At the r²SCAN+rVV10, against HSE06's band edges level, a phosphorus interstitial defect in BaGa2Sb2 (space group Pnma) shows a donor CTL below the CB minimum of 0.26 eV, an acceptor CTL w.r.t. VBM of 0.21 eV and a deepest defect transition level, from the nearer of the VBM and CBM of 0.21 eV.

According to r²SCAN+rVV10, Bi7MoSb24S48 (space group Cm) has a volume per atom of 24.8 Å^3/atom.